compound & space group & system & functional & remark & result \\
\hline
α-strontium metasilicate & No. 15 & niobium atom occupying a silicon lattice site (Nb_Si) (site 2 of 2), 1/6 substitution & HSE & - & a-axis lattice constant 12.55 Å; lattice constant b 7.219 Å; unit cell dimension c 11.03 Å; mean dopant-site bond length (CN = 4) 1.910 Å; change in cell volume per atom 3.350 % \\
LTO lanthanum cuprate & - & gallium atom occupying a copper lattice site (Ga_Cu), 1/4 substitution & r²SCAN & - & a-axis lattice constant 5.373 Å; lattice constant b 12.94 Å; unit cell dimension c 5.558 Å; mean dopant-site bond length (CN = 4) 1.903 Å; change in cell volume per atom 1.368 % \\
stannite Cu2CdSnSe4 & I-42m & N substituting for Se, 1 in 16 & r²SCAN & - & a-axis lattice constant 5.767 Å; unit cell dimension c 11.38 Å; mean dopant-site bond length (CN = 4) 2.030 Å; change in cell volume per atom -3.673 % \\
cubic Pt₃V & No. 221 & iridium atom occupying a platinum lattice site (Ir_Pt), 1/24 substitution & r²SCAN & doubtful & a-axis lattice constant 3.894 Å; mean dopant-site bond length (CN = 12) 2.734 Å; change in cell volume per atom -0.348 % \\
TaNbMo2C2 & P3m1 & - & r²SCAN & - & a-axis lattice constant 3.098 Å; unit cell dimension c 9.518 Å \\
α-vanadium pentoxide & No. 59 & iron atom occupying a vanadium lattice site (Fe_V), 1/8 substitution & r²SCAN & - & a-axis lattice constant 3.536 Å; lattice constant b 11.51 Å; unit cell dimension c 4.318 Å; mean dopant-site bond length (CN = 5) 1.794 Å; change in cell volume per atom -1.464 % \\
tetragonal BiAlNi₂Ti₂ & No. 122 & niobium atom occupying a titanium lattice site (Nb_Ti), 1/8 substitution & r²SCAN & - & a-axis lattice constant 5.880 Å; unit cell dimension c 11.76 Å; mean dopant-site bond length (CN = 10) 2.790 Å; change in cell volume per atom 0.417 % \\
tetragonal Mn₂BaPAs & No. 107 & tellurium atom occupying an arsenic lattice site (Te_As), 1/5 substitution & r²SCAN & - & a-axis lattice constant 4.211 Å; unit cell dimension c 13.20 Å; mean dopant-site bond length (CN = 4) 2.792 Å; change in cell volume per atom 18.14 % \\